DFT results

compound, space group, system, observed, functional, remark, result
Ta4Ir, "I4/m, tetragonal", -, -, GGA-PBEsol, -, mean density of states in a window of roughly ±0.2 eV centred on E_F 0.572 states/eV per atom; Hill shear modulus 89.36 GPa; VRH Young's modulus 238.9 GPa; elastic stiffness c11 361.1 GPa; elastic stiffness c12 181.7 GPa; elastic stiffness c13 191.4 GPa
Ni3InSnS2, R-3m, -1.5% biaxial strain in the (0001) plane, -, HISS, -, mean density of states in a window of roughly ±0.2 eV centred on E_F 0.266 states/eV per atom; energy difference ΔE with respect to the unstrained lattice 3.689 meV/atom; half-trace of the in-plane stress tensor (compression negative) -2.538 GPa
L12 VPd3, -, (001) plane strained biaxially by -1%, -, r²SCAN, "doubtful: the run may have ended in a false, metastable or unconverged electronic or spin state", mean density of states in a window of roughly ±0.2 eV centred on E_F 1.078 states/eV per atom; average Fermi velocity 2.372 10⁵ m/s; spin polarization ratio near the Fermi energy 78.41 %; energy difference ΔE with respect to the unstrained lattice 0.601 meV/atom; half-trace of the in-plane stress tensor (compression negative) -2.143 GPa
Nb7Sn, "I4/mmm, tetragonal", (110) plane strained biaxially by -1.2%, -, DFT-LDA, -, mean density of states in a window of roughly ±0.2 eV centred on E_F 1.198 states/eV per atom
V3Se2Te4, "P3m1, trigonal", -, -, r²SCAN+D3(BJ), -, mean density of states in a window of roughly ±0.2 eV centred on E_F 0.213 states/eV per atom; spin polarization ratio near the Fermi energy 41.43 %; largest local magnetic moment (spin contribution) 1.309 Bohr magnetons
Mo2As3, "C2/m, monoclinic", "+1.6% biaxial strain in (001), no Poisson relaxation", -, r²SCAN+SOC, -, mean density of states in a window of roughly ±0.2 eV centred on E_F 0.394 states/eV per atom
SnTe2, "Pnnm, orthorhombic", -, -, v2-sregTM, -, mean density of states in a window of roughly ±0.2 eV centred on E_F 0.331 states/eV per atom
Sc2PAs, "R-3m, rhombohedral", -, -, GGA-PBEsol, -, mean density of states in a window of roughly ±0.2 eV centred on E_F 0.143 states/eV per atom; Hill shear modulus 60.49 GPa; VRH Young's modulus 150.6 GPa; elastic stiffness c11 174.0 GPa; elastic stiffness c12 51.93 GPa; elastic stiffness c13 68.70 GPa
CuTi4Al5, "P4/mmm, tetragonal", -, -, HSE, -, mean density of states in a window of roughly ±0.2 eV centred on E_F 0.484 states/eV per atom
Nb3Si2, "P4/mbm, tetragonal", at 5 gigapascals, -, vdW-DF3-opt1, "doubtful: the average over energy may be far from the value at the Fermi level itself, and can even change the other way", mean density of states in a window of roughly ±0.2 eV centred on E_F 0.690 states/eV per atom
3R-TaS2, R3m, +0.5% uniaxial strain along [1-100], -, vdW-DF-C09, -, mean density of states in a window of roughly ±0.2 eV centred on E_F 0.788 states/eV per atom; average Fermi velocity 2.591 10⁵ m/s
NpN, "P63/mmc, hexagonal", -, NpN (Fm-3m): ordered moment = 1.4 μB (for Np), r²SCAN, -, mean density of states in a window of roughly ±0.2 eV centred on E_F 0.615 states/eV per atom; average Fermi velocity 1.869 10⁵ m/s; spin polarization ratio near the Fermi energy 83.78 %; largest local magnetic moment (spin contribution) 3.984 Bohr magnetons
Fe3Co3Pt2, "P4mm, tetragonal", -, -, SCAN+rVV10, -, mean density of states in a window of roughly ±0.2 eV centred on E_F 0.487 states/eV per atom; spin polarization ratio near the Fermi energy -37.91 %; largest local magnetic moment (spin contribution) 3.111 Bohr magnetons
Ni3Sb2, "Ibam, orthorhombic", (001) plane strained biaxially by +1%, -, HSE, -, mean density of states in a window of roughly ±0.2 eV centred on E_F 0.328 states/eV per atom; energy difference ΔE with respect to the unstrained lattice 1.892 meV/atom; half-trace of the in-plane stress tensor (compression negative) 1.968 GPa
Au3BiSe4, I-42m, -, -, vdW-DF-cx, -, mean density of states in a window of roughly ±0.2 eV centred on E_F 0.623 states/eV per atom
Y3CuSe6, "P-1, triclinic", +3% [001] uniaxial strain, -, MGGAC, -, mean density of states in a window of roughly ±0.2 eV centred on E_F 0.167 states/eV per atom
Y5Ga4, "C2/m, monoclinic", constrained to the La5Ga4 lattice, -, HSE, -, mean density of states in a window of roughly ±0.2 eV centred on E_F 0.628 states/eV per atom
YPd2Pb2, I4/mmm, -, -, r²SCAN-L, -, mean density of states in a window of roughly ±0.2 eV centred on E_F 0.551 states/eV per atom
WAu4, "I4/m, tetragonal", -, -, r²SCAN+rVV10, -, mean density of states in a window of roughly ±0.2 eV centred on E_F 0.894 states/eV per atom
TaMnPd6, "P4/mmm, tetragonal", -, -, DFT-LDA, -, mean density of states in a window of roughly ±0.2 eV centred on E_F 0.306 states/eV per atom; spin polarization ratio near the Fermi energy 34.96 %; largest local magnetic moment (spin contribution) 3.729 Bohr magnetons; E_MAE (easy axis > 0) -0.002 meV/atom; K_MCA (> 0 for an easy axis) -0.023 MJ/m³; atomic orbital magnetic moment (most magnetic element) 0.031 Bohr magnetons
CrRu3, "Pm-3m, cubic", -, -, r²SCAN, -, mean density of states in a window of roughly ±0.2 eV centred on E_F 1.021 states/eV per atom; average Fermi velocity 4.511 10⁵ m/s; Hill shear modulus 171.4 GPa; VRH Young's modulus 436.2 GPa; elastic stiffness c11 466.7 GPa; elastic stiffness c12 245.3 GPa
Ti4NbCo5, "P4/mmm, tetragonal", -, -, GGA-PBEsol, -, mean density of states in a window of roughly ±0.2 eV centred on E_F 1.003 states/eV per atom; spin polarization ratio near the Fermi energy 9.74 %; largest local magnetic moment (spin contribution) 0.724 Bohr magnetons
UReB3, "P63/mmc, hexagonal", (0001) plane strained biaxially by +1.2%, -, r²SCAN, -, mean density of states in a window of roughly ±0.2 eV centred on E_F 0.712 states/eV per atom; energy difference ΔE with respect to the unstrained lattice 6.585 meV/atom; half-trace of the in-plane stress tensor (compression negative) 7.329 GPa
Cr2Pt3, I4/mmm, -, -, WC, -, mean density of states in a window of roughly ±0.2 eV centred on E_F 0.981 states/eV per atom; spin polarization ratio near the Fermi energy 13.65 %
CaAg6Sn2, "P4/mmm, tetragonal", -, -, WC, -, mean density of states in a window of roughly ±0.2 eV centred on E_F 0.246 states/eV per atom
TaSiC2, R3m, -, -, DFT-LDA, -, mean density of states in a window of roughly ±0.2 eV centred on E_F 0.426 states/eV per atom; average Fermi velocity 3.704 10⁵ m/s
HgCd2S2Se, "I4mm, tetragonal", -, -, r²SCAN, -, mean density of states in a window of roughly ±0.2 eV centred on E_F 0.255 states/eV per atom
Fe2WCSn, "P4/mmm, tetragonal", (001) plane strained biaxially by +1%, -, r²SCAN+rVV10, -, mean density of states in a window of roughly ±0.2 eV centred on E_F 0.547 states/eV per atom; spin polarization ratio near the Fermi energy -70.92 %; largest local magnetic moment (spin contribution) 2.243 Bohr magnetons; atomic orbital magnetic moment (most magnetic element) 0.083 Bohr magnetons; energy difference ΔE with respect to the unstrained lattice 3.696 meV/atom; half-trace of the in-plane stress tensor (compression negative) 4.426 GPa
Au2CuSn4, "C2/m, monoclinic", at 2 gigapascals, -, GAM, -, mean density of states in a window of roughly ±0.2 eV centred on E_F 0.331 states/eV per atom
FeNi6, "R-3m, rhombohedral", -, -, r²SCAN-L, -, mean density of states in a window of roughly ±0.2 eV centred on E_F 1.255 states/eV per atom; spin polarization ratio near the Fermi energy -74.89 %; largest local magnetic moment (spin contribution) 2.626 Bohr magnetons
Nb3Ta2Mo2, "R-3m, rhombohedral", constrained to the Nb3Ru2Mo2 lattice, -, r²SCAN+SOC, -, mean density of states in a window of roughly ±0.2 eV centred on E_F 0.845 states/eV per atom
In2Te, "Cmcm, orthorhombic", at 4 gigapascals, -, r²SCAN, -, mean density of states in a window of roughly ±0.2 eV centred on E_F 0.334 states/eV per atom